B6As (space group R-3m) by r2SCAN → C11 459 GPa, C12 91.2 GPa, C13 61.6 GPa, C33 386 GPa, C44 187 GPa, C14 -5.6 GPa
AlPt4Sc2Ge (space group #38) by r2SCAN → C44 93.1 GPa, C55 60.8 GPa, C66 74.8 GPa